DFT results

Within rev-vdW-DF2, the carbon-depositing step COH* → OH* + C* on mixed nitrogen/titanium-terminated TiN(100) (remark: not checked against measurements) is found to have a reaction energy at infinite separation of the adsorbed species of -0.65 eV.
Within rev-vdW-DF2//r2SCAN+rVV10, the reaction butanal → C4H7O* + H* (by C-H scission) on amorphous WO3 slab with a surface OH density of 4.1 per nm², modeling the native oxide on tungsten (in-plane cell area 1.46 nm²) (remark: not checked against measurements; one patch of a glass that a learned potential made) is found to have a reaction energy from the separated reactants to the adsorbed products of -0.13 eV.
the H-transfer step from adsorbed CHC(O)CH2O to the Cu(111) surface, CHC(O)CH2O* → CHC(O)CHO* + H* was studied in optB88-vdW//rev-vdW-DF2 (remark: not checked against measurements), where its reaction energy at infinite separation of the adsorbed species equals 0.29 eV.
Within RPBE//r2SCAN+rVV10, the reaction O-AlBr2* + H → O-AlBr* + HBr (ligand's removal by a hydrogen atom; following O-H* + AlBr3 → O-AlBr2* + HBr; the grafted Al is bonded to one O and one OH of the surface) on α-cristobalite SiO2(101) surface with 4.9 single silanol groups/nm² (A_cell = 1.63 nm²) (remark: not checked against measurements) is found to have a reaction energy from separated reactants to separated products of 0.44 eV, a ΔE (separated reactants → adsorbed products, before desorption) of 0.44 eV and a ΔE for desorption of the volatile product of 0.00 eV.
The reaction O-H* + MoOF4 → O-MoF4(OH)* on hydroxylated monoclinic ZrO2(-111), with 4.5 bridging OH per nm² (1.33 nm² cell) was studied in ωB97M-V//r2SCAN+rVV10 (remark: not checked against measurements; other bonds change too), where its reaction energy from the separated reactants to the adsorbed products equals -2.71 eV.
the reaction IrCl(CO)3* + SiH3* → Ir(CO)3* + SiH3Cl* on Si-terminated IrSi(011) (axes b < a < c) was studied in RPBE//rev-vdW-DF2 (remark: this method puts whole depositions too far uphill), where its reaction energy at infinite separation of the adsorbed species equals 0.76 eV.
The ligand transfer F* + Al(CH3)3 → CH3* + AlF(CH3)2, which hands CH3 to a top Al atom (originally bonded to 3 O and 3 F) on fluorinated alpha-Al2O3(0001), 15.3 F/nm² (1.37 nm² slab cell) was studied in rev-vdW-DF2//r2SCAN+rVV10 (remark: not checked against measurements; a surface atom is also pulled from its site), where its reaction energy before product desorption, relative to the separated reactants equals 0.21 eV.
The reaction PH2(tBu) → PH(tBu)* + H* (opening one of the surface's Si-Si bonds; PH2(tBu) = (tert-butyl)phosphine) on silicon (100) surface, 2×1 dimer reconstruction, with one chlorine atom on each dimer atom (in-plane cell area 1.18 nm²) was studied in optB88-vdW//r2SCAN+rVV10 (remark: not checked against measurements), where its reaction energy from the separated reactants to the adsorbed products equals 0.25 eV.
Within optB88-vdW//rev-vdW-DF2, the surface reaction CH2C(O)CC(CH)O(ads) + O(ads) → CH2C(O)CC(C)O(ads) + OH(ads) on Mo(110) (remark: not checked against measurements) is found to have a reaction energy at infinite separation of the adsorbed species of 0.76 eV.
Within r2SCAN+rVV10//rev-vdW-DF2, the reaction AlCpCl* → Al(Cp)* + Cl* on Al/Rh-terminated RhAl(110) (remark: this method puts whole depositions too far uphill) is found to have a reaction energy at infinite separation of the adsorbed species of 0.19 eV.
the reaction Rh(CH3C(O)CHC(CH2)O)(cod)* → Rh(cod)* + CH3C(O)CHC(CH2)O* on Rh(111) (cod: 1,5-cyclooctadiene) was studied in RPBE//rev-vdW-DF2 (remark: this method puts whole depositions too far uphill), where its reaction energy at infinite separation of the adsorbed species equals -0.46 eV.
Within HSE06-D3(BJ)//r2SCAN+rVV10, the reaction N-H* + WCl5 → N-WCl4* + HCl at a full inhibitor layer of acetylacetone (enol) (bound by Hacac + NH2* → C5H7O2* + NH3; 3.4 per nm²), less one molecule per cell, on a-Si3N4 slab terminated by NH2 (4.3 nm⁻²) and NH (4.3 nm⁻²) (in-plane cell area 1.16 nm²) (remark: not checked against measurements; its edge-sharing tetrahedra may be unusually reactive; one patch of a glass that a learned potential made; the slab has a lower form) is found to have a reaction energy from the separated reactants to the separated products of -0.67 eV.
The reaction Si-O + HF → Si-F + H-O of one molecule with one Si-O bond in organosilicate glass (SiCOH) with CH2 as a quarter of its bridges (modelled as Si32C16O48H32) (at one 1.63 Å bond picked for a low transition state, with the attacked Si bonded to 3 O and 1 C, and the leaving O to 2 Si at an angle of 138° to the bond) was studied in r2SCAN+rVV10 (remark: this method missed its lab check on reaction energies; the glass is a bond-switching model), where its ΔrE relative to the infinitely separated molecule and glass, negative if exoergic equals -0.48 eV.
Within HSE06-D3(BJ)//r2SCAN+rVV10, the reaction [C5HF6O2]* + HfCp(NMe2)3 → NMe2* + [C5HF6O2]Hf(C5H5)(NMe2)2* (HfCp(NMe2)3 = (cyclopentadienyl)tris(dimethylamido)hafnium) at a full inhibitor layer of hexafluoroacetylacetone (enol) (bound by Hhfac + OH* → C5HO2F6* + H2O; 2.5 per nm²), less one molecule per cell, on a-HfO2 with a surface OH coverage of 6.7 per nm² (in-plane cell area 1.19 nm²) (remark: not checked against measurements; one patch of a glass that a learned potential made; the reference layer relaxed to a lower form) is found to have a reaction energy from the separated reactants to the adsorbed products of -0.17 eV.
the reaction HCHO* → HCO* + H* on Si-terminated NbSi2(10-12) was studied in optB88-vdW//rev-vdW-DF2 (remark: not checked against measurements; the surface itself rearranges), where its reaction energy at infinite separation of the adsorbed species equals 0.34 eV.
Within optB88-vdW//rev-vdW-DF2, the reaction CH2CCC* → CH2C* + C2* on Ru(10-15) (remark: not checked against measurements) is found to have a reaction energy at infinite separation of the adsorbed species of -0.74 eV.